First-principles data

Compound	Symmetry	Case	Method	Remark	Site spin magnetisation (Voronoi-cell integration) [electrons]
diamond cubic silicon	#227	Al_Si-Co_i pair, charge 0, spin 1, about C3v symmetry, nucleus: Si with 4 Si at 2.34 to 2.39 Å and 1 Co at 2.47 Å, 2.47 Å from the atom with the most spin, mean of 3 alike	r²SCAN on HSE06 geometries	-	0.026
4H-silicon carbide	-	Si_i, 4H polytype, charge -1, spin 1/2, about C1 symmetry, nucleus: Si with 4 C at 1.82 to 1.91 Å and 1 Si at 2.48 Å, 2.48 Å from the atom with the most spin	PBEsol on HSE06 geometries	this charge is never the stable one	0.035